## decomposition of chemisorbed or physisorbed C2H5 to surface-bound CH3CH and H on N/Ti-terminated TiN(100)
optB88-vdW//rev-vdW-DF2 results
remark: not checked against measurements
reaction energy for separately adsorbed reactants and products: 1.43 eV

## amorphous InGaZnO4 of low density (4.75 g/cm³), O atom (bonded to 2 In and 1 Zn; 2.17 Å from the defect) at an O vacancy (charge +2; the missing O was bonded to 3 In and 1 Ga; nearest metals In at 2.0 Å, Ga at 2.2 Å, In at 2.4 Å, In at 2.8 Å and Zn at 3.5 Å)
HSE06 on r²SCAN geometries results
remark: such values missed their lab check; a learned potential made the glass
oxygen-17 quadrupolar coupling C_Q: 4.97 MHz

## Si2N2O [Cmc2_1], N antisite on the O site, charge -1, Cs symmetry, atom: the defect's N, with 2 Si as neighbours
r²SCAN results
largest eigenvalue of the on-site force-constant matrix (all other atoms held fixed): 71.8 eV/Å²
on-site force constant along the intermediate principal axis (all other atoms fixed): 11.6 eV/Å²
smallest eigenvalue of the on-site force-constant matrix with all other atoms held fixed: 4.96 eV/Å²

## (21-30) 180° domain wall in wurtzite ZnS, kinked IDB*, kink spacing 2½ cells, migrating by kink motion, +4% biaxial strain perpendicular to the polar axis
r²SCAN+rVV10 results
remark: this method missed its lab check
expansion normal to the domain wall: 9 pm

## amorphous HfO2 with 6.7 OH per 100 Å² of surface, reaction C3H9Si* + H2O → C3H10OSi + H* at a full inhibitor layer of chlorotrimethylsilane (bound by SiMe3Cl + H* → SiC3H9* + HCl; 2.5 per nm²), slab cell with a surface area of 1.19 nm²
r²SCAN+rVV10 results
remark: one patch of a glass that a learned potential made
qB(reacting Si, TS) from Bader charge analysis: 3.04 e
qB(reacting H, TS) from Bader charge analysis: 0.63 e

## a (110) superlattice of rutile TiO2 and SiO2, 1 and 1 cation planes in turn, stress-free, space group Pmm2, the ideal rutile cell's axes a ≤ b
PBEsol on r²SCAN+rVV10 geometries results
remark: this method missed its lab check
clamped-ion permittivity ε∞,a: 5.39
clamped-ion permittivity along the b axis: 5.39
ε∞ along c: 6.28

## surface reaction CH3CHC(a) → CH2CHC(a) + H(a) on the Si termination of TiSi(210) (unit cell axes b < c < a)
optB88-vdW//rev-vdW-DF2 results
remark: not checked against measurements
reaction energy for separately adsorbed reactants and products: 0.10 eV

## 4H-SiC [P63mc], W on Si's site, 4H polytype, quasi-cubic (k) Si site, neutral, 2 unpaired electrons, 1e20 defects/cm³
PBEsol (partly with r²SCAN force constants) + T-matrix and Boltzmann transport results
remark: the same calculation in r2SCAN missed its lab check; leaves out scattering by the defect's spin or reorientation; from a small supercell, whose images affect the defect strongly
average phonon-defect scattering rate at 2 THz: 14 ns⁻¹
average phonon-defect scattering rate at 3 THz: 240 ns⁻¹
average phonon-defect scattering rate at 4 THz: 210 ns⁻¹
average phonon-defect scattering rate at 6 THz: 60 ns⁻¹
average phonon-defect scattering rate at 8 THz: 82 ns⁻¹
average phonon-defect scattering rate at 12 THz: 85 ns⁻¹

## low-cristobalite SiO2 (101) facet terminated by single silanols at 4.9/nm², surface O atom (bonded to Si, and to B of the adsorbate; 0.3 Å below the adsorbate-free surface's top heavy atom) beside the adsorbed product of the step O-H* + B2H6 → O-B2H5* + H2, adsorbate coverage of 0.61 per nm²
r²SCAN on r²SCAN+rVV10 geometries results
remark: the product may have lower forms
Bader effective charge of oxygen in the ground state: -1.61 e
q_Bader(O) with the core hole (hole charge included): -0.91 e

## tetragonal rutile SnO2, Mg on the Sn site, charge +1, spin 3/2, about Cs symmetry, nucleus: Sn with 6 O at 2.01 to 2.16 Å, 2.16 Å from the atom with the most spin, mean of 2 alike
PBEsol on HSE06 geometries results
remark: a lower, rearranged state exists; the ground state is unsure; not a gapped ground state in this method; the isotropic part lacks core polarization
isotropic ¹¹⁹Sn hyperfine coupling constant A_iso: 64.3 MHz
anisotropic part (A∥ − a)/2 of the ¹¹⁹Sn hyperfine interaction: 1.34 MHz

## an isolated pair of neutral As and I atoms, lowest electronic state found, relative to the separate atoms
scalar-relativistic CCSD(T) results
remark: not checked against measurements
two-body interaction energy at 1.4 Å separation: 40.51 eV
two-body interaction energy at 1.5 Å separation: 26.70 eV
two-body interaction energy at 1.6 Å separation: 17.09 eV
two-body interaction energy at 1.8 Å separation: 5.888 eV
two-body interaction energy at 2 Å separation: 0.762 eV
two-body interaction energy at 2.2 Å separation: -1.373 eV

## OH⁻ attack on cluster-modeled low-k organosilicate (SiF3-CH3) in water with Si-C bond rupture, no further explicit waters, etchant at 1 mol/L, associative path
r²SCAN-D4/SMD//B3LYP-D4 results
remark: this method missed its lab check; with so few waters the separated reactants lie too high, so the etchant seems too reactive
Gibbs energy of activation at 25 °C taken as the largest increase from the reactants or any preceding minimum: 136.3 kJ/mol
base-10 logarithm of the per-bond Eyring rate in s⁻¹ at 25 °C and an etchant concentration of 1 mol L⁻¹: -11.1

## [MoO2(C2O4)(OH)(H2O)]− in water, distorted octahedral, singlet, ligand bound by 2 carboxyl O; ligand, in any protonation state: oxalate
B3LYP-D4/C-PCM with no outer waters results
length of the O–H bond to the most positive H atom: 0.971 Å
zero point energy EZP: 184.2 kJ/mol
coordination number of the Mo center: 6

## two-atom system of uncharged Rh and Pd in free space, lowest state identified, atoms colliding head-on, vs. initial relative kinetic energy
scalar-relativistic CCSD(T) results
remark: not checked against measurements
minimum internuclear distance at a collision energy of 100 eV: 1.150 Å
minimum internuclear distance at a collision energy of 300 eV: 0.919 Å
minimum internuclear distance at a collision energy of 1000 eV: 0.696 Å

## polar orthorhombic (space group No. 29) HfO2 co-substituted with Al (3.12% of cation sites) and Sc (3.12% of cation sites) plus compensating O-site vacancies (1.56% of O sites), unstressed, one Hf30AlScO63 SQS, +P to −P along the lowest unconstrained path located, 32 f.u. switched
DFT-LDA results
remark: not checked against measurements
transition-state energy for polarization switching, relative to the initial polar state: 54.6 meV per formula unit

## tetragonal Mo5Si3, cell and coordinates from the r²SCAN meta-GGA
LAK results
product of bulk resistivity and electron mean free path for current along a, with constant mean free path: 15.3 ×10⁻¹⁶ Ω m²
c-axis ρ₀λ figure of merit in the constant-mean-free-path approximation: 18.5 ×10⁻¹⁶ Ω m²
ρλ product (constant mean free path, from the direction-averaged conductivity): 16.2 ×10⁻¹⁶ Ω m²